Simulation summary

r2SCAN-D4/SMD//B3LYP-D4 with no outer waters run on F⁻ binding to [SnF(H2O)5]³⁺ in water to give [SnF2(H2O)4]²⁺ and H2O (remark: the same calculation in ωB97M-V/SMD missed its lab check; the method's mean absolute error on like measurements is 8.8 log units) finished: base-10 logarithm of the binding constant K at 25 °C = 30.6
PBEsol at r2SCAN's lattice run on cubic AlAs, interstitial H atom, charge +1, Cs but nearly C3v symmetry, local vibrational mode: the 2nd highest of 6 (remark: may lie within the host's longitudinal optical band) finished: harmonic mode frequency ω (64-site supercell, Brillouin zone sampled at one point) = 408 cm⁻¹
r2SCAN run on amorphous InGaZnO4, Zn atom (bonded to 5 O; 3.46 Å from the defect) at an O vacancy (charge +2; the missing O was bonded to 1 In and 2 Zn; nearest metals In at 2.2 Å, Zn at 2.4 Å, Zn at 2.5 Å, Ga at 2.7 Å and Ga at 2.8 Å) (remark: such values missed their lab check; a learned potential made the glass) finished: electric quadrupole interaction constant C_Q(⁶⁷Zn) = 24.7 MHz, EFG asymmetry parameter η = 0.88
ωB97M-V//ωB97X-D3(BJ) run on gas-phase dissociative electron attachment e⁻ + RhCp(CO)(OH2) → RhCp(OH2)⁻ (as loosely held pieces) + CO (remark: not checked against measurements) finished: 0 K thermochemical threshold energy = 1.55 eV
PBE0-D3(BJ)//ωB97X-D3(BJ) run on Cl atom loss from gaseous PdCl2 to form PdCl (remark: not checked against measurements) finished: bond dissociation energy at 0 K = 2.37 eV
optB88-vdW//rev-vdW-DF2 run on an adlayer of atomic Ti on Si-terminated C54-TiSi2(111), 1.36 nm² cell (remark: not checked against measurements) finished: mean formation energy per adsorbate under Ti-rich conditions (μ_Ti of the bulk solid) at 0.7 nm⁻² = -0.22 eV, mean formation energy per adsorbate under Ti-rich conditions (μ_Ti of the bulk solid) at 2.9 nm⁻² = -0.20 eV, mean formation energy per adsorbate under Ti-rich conditions (μ_Ti of the bulk solid) at 17.6 nm⁻² = 0.00 eV
HSE06 run on N-doped amorphous In-Ga-O (one N_O, In:Ga = 3:1), at an O site with original In–O bond lengths of 2.06, 2.07 and 2.10 Å (remark: a learned potential made the glass; not checked against measurements, and a related check on crystals missed; one site in one model) finished: (-/+) CTL above the VBM = 2.20 eV
HSE06 run on alpha-Al2O3, complex formed by an Al vacancy and substitutional N on the O site, lowest-energy structure taken separately for each charge (remark: the supercell may bias an open shell's anisotropy; not checked against measurements) finished: linear strain dependence of the formation energy under in-plane biaxial tension on (001), defect charge -1, Fermi level pinned at the valence band edge = -206 meV/%, dE_f/dε for uniaxial stress ∥ [100] (ε > 0 in tension, q = -1, E_F = E_VBM, min. over orientations) = -105 meV/%, strain coefficient of the formation energy (tension positive) for uniaxial loading along [100] with free lateral relaxation, most positive over orientations, charge -1, Fermi level at E_V = -13 meV/%
transition-state theory on r2SCAN+rVV10 run on bare W(110), Hf(NO3)4 adsorbed on a full inhibitor layer of (dimethylamino)trimethylsilane (bound by SiMe3(NMe2) → SiC5H14N* + ½ H2; 2.0 per nm²), 1.48 nm² cell (remark: not checked against measurements; the adsorbed precursor is ionized, so this holds only at about one per cell; with estimated vibrations) finished: k_B T² d ln k_des/dT for molecular desorption at 250 °C = 0.99 eV, log10 of the prefactor of molecular desorption in s⁻¹ at 250 °C = 17.7, 150 °C rate constant for desorption as the intact molecule, as log10(k/s⁻¹) = 5.8, 250 °C rate constant for desorption as the intact molecule, as log10(k/s⁻¹) = 8.1, 350 °C rate constant for desorption as the intact molecule, as log10(k/s⁻¹) = 9.6
PBE0-D3(BJ)/SMD//B3LYP-D4 with 12 explicit outer waters run on the aqueous equilibrium [Cu(C2H4NO2)(H2O)] + C2H4NO2⁻ ⇌ [Cu(C2H4NO2)2]⁻ + H2O, ligand, in any protonation state: glycinate (remark: the same calculation in ωB97M-V/SMD missed its lab check; the method's mean absolute error on like measurements is 2.2 log units) finished: base-10 logarithm of the binding constant K at 25 °C = 3.9
rev-vdW-DF2 run on Ti(NH3)Br4* on N/Ti-terminated TiN(100) finished: minimum adsorbate–surface Ti–N distance = 2.07 Å, shortest bond between an Ti atom of the adsorbate and an Ti atom of the surface = 3.10 Å, minimum adsorbate–surface Br–Ti distance = 2.65 Å, longest Ti-Br bond length in the adsorbate = 2.59 Å, d(Ti–N) in the adsorbate = 2.31 Å, d(N–H) in the adsorbate = 1.02 Å
r2SCAN+rVV10 run on polar orthorhombic (Pca21) ZrO2 with Mg on 6.25% of the cation sites and compensating vacancies on 3.12% of the O sites, stress-free, one quasi-random Zr30Mg2O62 cell, lowest unconstrained path found for polarization reversal in 32 formula units (remark: not checked against measurements) finished: transition-state energy for polarization switching, relative to the initial polar state = 9.5 meV per formula unit